DFT results

The (111) surface of Ge (germanium) (6.5 Å thick hydrogen-passivated film) was studied in PBEsol, where its surface formation energy with respect to the bulk and H₂ molecules equals 0.304 J/m².